First-principles data

Task: estimate the DFT-HSE06 result for N on O's site next to a vacancy of O in monoclinic HfO2 in P21/c (on the O site with 4 Hf neighbours at a mean 2.20 Å and the O site with 4 Hf neighbours at a mean 2.20 Å, net spin 0 μB at charge -1 and 1 μB at charge -2, in a metastable form at charge -2) (remark: the pair isn't bound at some charges; such values missed their lab check).
Answer: relaxation energy in charge state -1, from the equilibrium geometry of charge state -2 0.77 eV, SHR in charge state -1, from the geometry of charge state -2 20, energy of the effective phonon mode at charge -1, 1D configuration coordinate for the -1/-2 transition 29 meV and energy of the effective phonon mode at charge -2, 1D configuration coordinate for the -1/-2 transition 28 meV

Q: What does DFT-HSE06 give for an O-on-Sb substitution (O_Sb) in GaSb (μ_tot(q = 0) = 1 μB, μ_tot(q = -1) = 0 μB, q = -1 in a metastable atomic configuration) (remark: one charge is never the lowest (negative U); such values missed their lab check)?
A: The relaxation energy in charge state 0, from the equilibrium geometry of charge state -1 is 0.34 eV, the SHR in charge state 0, from the geometry of charge state -1 is 34, the energy of the effective phonon mode at charge 0, 1D configuration coordinate for the 0/-1 transition is 10 meV, the relaxation energy in charge state -1, from the equilibrium geometry of charge state 0 is 0.25 eV, the SHR in charge state -1, from the geometry of charge state 0 is 23 and the energy of the effective phonon mode at charge -1, 1D configuration coordinate for the 0/-1 transition is 11 meV.

Q: What does DD-r2SCAN give for the Be-Ti pair (Be_Si–Ti_Si) in 4H-SiC (first defect on the hexagonal (h) and second on the cubic (k) Si site, net magnetic moment 1 μB when the charge is -1 and 0 μB when it is -2) (remark: such values missed their lab check)?
A: The relaxation energy in charge state -1, from the equilibrium geometry of charge state -2 is 0.44 eV, the SHR in charge state -1, from the geometry of charge state -2 is 7.4, the energy of the effective phonon mode at charge -1, 1D configuration coordinate for the -1/-2 transition is 53 meV, the relaxation energy in charge state -2, from the equilibrium geometry of charge state -1 is 0.77 eV, the SHR in charge state -2, from the geometry of charge state -1 is 10 and the energy of the effective phonon mode at charge -2, 1D configuration coordinate for the -1/-2 transition is 74 meV.

Task: estimate the DFT-HSE06 result for the B-C pair (B_Si–C_Si) in β-Si3N4 (μ_tot(q = +1) = 2 μB, μ_tot(q = 0) = 1 μB, q = +1 in a metastable atomic configuration) (remark: from an extrapolated curve; such values missed their lab check).
Answer: relaxation energy in charge state +1, from the equilibrium geometry of charge state 0 0.75 eV and SHR in charge state +1, from the geometry of charge state 0 11

Task: estimate the DFT-r2SCAN result for the F-Mg pair (F_O–Mg_Si) in α-quartz SiO2 in P3221 (M_tot = 1 μ_B at q = +2, M_tot = 0 μ_B at q = +1) (remark: it has rearranged away from the named sites; the spin is unsure; one charge would lose its carrier to a band; from an extrapolated curve; such values missed their lab check).
Answer: relaxation energy in charge state +2, from the equilibrium geometry of charge state +1 1.03 eV and SHR in charge state +2, from the geometry of charge state +1 24

Q: What does DD-r2SCAN give for Te on Si's site next to interstitial C in diamond cubic Si in Fd-3m (net spin 1 μB at charge +1 and 0 μB at charge 0) (remark: such values missed their lab check)?
A: The relaxation energy in charge state +1, from the equilibrium geometry of charge state 0 is 0.10 eV, the SHR in charge state +1, from the geometry of charge state 0 is 3.6, the energy of the effective phonon mode at charge +1, 1D configuration coordinate for the +1/0 transition is 27 meV, the relaxation energy in charge state 0, from the equilibrium geometry of charge state +1 is 0.09 eV, the SHR in charge state 0, from the geometry of charge state +1 is 3.5 and the energy of the effective phonon mode at charge 0, 1D configuration coordinate for the +1/0 transition is 27 meV.

Task: estimate the DFT-r2SCAN result for B on Al's site next to interstitial H in wurtzite AlN in P63mc (net spin 1 μB at charge 0 and 0 μB at charge -1, in a metastable form at charge -1) (remark: one charge is never the lowest (negative U); such values missed their lab check).
Answer: relaxation energy in charge state 0, from the equilibrium geometry of charge state -1 1.34 eV, SHR in charge state 0, from the geometry of charge state -1 22, energy of the effective phonon mode at charge 0, 1D configuration coordinate for the 0/-1 transition 57 meV, relaxation energy in charge state -1, from the equilibrium geometry of charge state 0 1.07 eV, SHR in charge state -1, from the geometry of charge state 0 15 and energy of the effective phonon mode at charge -1, 1D configuration coordinate for the 0/-1 transition 67 meV

Q: What does DFT-HSE06 give for Al on Ti's site in anatase TiO2 in I41/amd (net spin 1 μB at charge 0 and 0 μB at charge -1) (remark: the same atoms are lower as another defect; from an extrapolated curve; such values missed their lab check)?
A: The relaxation energy in charge state 0, from the equilibrium geometry of charge state -1 is 1.15 eV and the SHR in charge state 0, from the geometry of charge state -1 is 24.

Task: estimate the DFT-r2SCAN result for the Si-H pair (Si_Al–H_i) in sapphire (Al2O3) (M_tot = 0 μ_B at q = 0, M_tot = 1 μ_B at q = -1) (remark: from an extrapolated curve; such values missed their lab check).
Answer: relaxation energy in charge state -1, from the equilibrium geometry of charge state 0 1.73 eV and SHR in charge state -1, from the geometry of charge state 0 24

Task: estimate the DD-r2SCAN result for a Pd-on-In substitution (Pd_In) in InP (M_tot = 2 μ_B at q = +1, M_tot = 3 μ_B at q = 0) (remark: the same atoms are lower as another defect; the spin is unsure; such values missed their lab check).
Answer: relaxation energy in charge state +1, from the equilibrium geometry of charge state 0 0.09 eV, SHR in charge state +1, from the geometry of charge state 0 5.0, energy of the effective phonon mode at charge +1, 1D configuration coordinate for the +1/0 transition 13 meV, relaxation energy in charge state 0, from the equilibrium geometry of charge state +1 0.11 eV, SHR in charge state 0, from the geometry of charge state +1 5.8 and energy of the effective phonon mode at charge 0, 1D configuration coordinate for the +1/0 transition 15 meV

Q: What does DFT-r2SCAN give for a Bi-on-Hf substitution (Bi_Hf) in zircon-type HfSiO4 (M_tot = 0 μ_B at q = +1, M_tot = 1 μ_B at q = 0) (remark: such values missed their lab check)?
A: The relaxation energy in charge state +1, from the equilibrium geometry of charge state 0 is 0.85 eV, the SHR in charge state +1, from the geometry of charge state 0 is 14, the energy of the effective phonon mode at charge +1, 1D configuration coordinate for the +1/0 transition is 51 meV, the relaxation energy in charge state 0, from the equilibrium geometry of charge state +1 is 0.98 eV, the SHR in charge state 0, from the geometry of charge state +1 is 16 and the energy of the effective phonon mode at charge 0, 1D configuration coordinate for the +1/0 transition is 52 meV.

Q: What does DFT-HSE06 give for a Te-on-O substitution (Te_O) in bixbyite In2O3 in Ia-3 (μ_tot(q = +3) = 1 μB, μ_tot(q = +2) = 0 μB, q = +3 in a metastable atomic configuration) (remark: it has rearranged away from the named sites; one charge is never the lowest (negative U); such values missed their lab check)?
A: The relaxation energy in charge state +3, from the equilibrium geometry of charge state +2 is 0.91 eV and the relaxation energy in charge state +2, from the equilibrium geometry of charge state +3 is 1.09 eV.

Q: What does DFT-r2SCAN give for O on N's site next to interstitial H in wurtzite GaN in P63mc (net spin 1 μB at charge +1 and 0 μB at charge 0, in a metastable form at charge +1) (remark: one charge is never the lowest (negative U); the pair isn't bound at some charges; such values missed their lab check)?
A: The relaxation energy in charge state +1, from the equilibrium geometry of charge state 0 is 0.73 eV, the SHR in charge state +1, from the geometry of charge state 0 is 19, the energy of the effective phonon mode at charge +1, 1D configuration coordinate for the +1/0 transition is 34 meV, the relaxation energy in charge state 0, from the equilibrium geometry of charge state +1 is 1.07 eV, the SHR in charge state 0, from the geometry of charge state +1 is 22 and the energy of the effective phonon mode at charge 0, 1D configuration coordinate for the +1/0 transition is 45 meV.

Q: What does DFT-r2SCAN give for a Co-on-Ga substitution (Co_Ga) in monoclinic Ga2O3 (gallium site having 6 oxygen neighbours, mean distance 2.00 Å, excess of spin-up over spin-down worth 0 μB at charge 0 and 1 μB at charge -1, charge -1 relaxed to a metastable form) (remark: the spin is unsure; a lower electronic state was found; such values missed their lab check)?
A: The relaxation energy in charge state 0, from the equilibrium geometry of charge state -1 is 1.19 eV, the SHR in charge state 0, from the geometry of charge state -1 is 21, the energy of the effective phonon mode at charge 0, 1D configuration coordinate for the 0/-1 transition is 52 meV and the energy of the effective phonon mode at charge -1, 1D configuration coordinate for the 0/-1 transition is 44 meV.